Calculated properties

| compound | case | theory | remark | d(Si–S) between the attacked atom and the S from the molecule [Å] |
|---|---|---|---|---|
| hydrogenated amorphous silicon carbide (SiC:H) with 42% H (modelled as Si40C44H60) | reaction Si-H + H2S → Si-SH + H2 of one molecule with one Si-H bond, at one 1.49 Å bond picked for a low transition state, with the attacked Si bonded to 1 H and 3 C, and the leaving H to 1 Si, in the product | r2SCAN+rVV10 | the glass is a bond-switching model | 2.15 |
| SiO$_2$ (amorphous, Si:OH = 6:1, model formula Si$_{36}$O$_{75}$H$_6$) | reaction Si-OH + H2S → Si-SH + H2O of one molecule with one Si-OH bond, at one 1.62 Å bond picked for a low product, with the attacked Si bonded to 4 O, and the leaving O to 1 H and 1 Si at an angle of 118° to the bond, in the product | r2SCAN+rVV10 | the glass is a bond-switching model | 2.12 |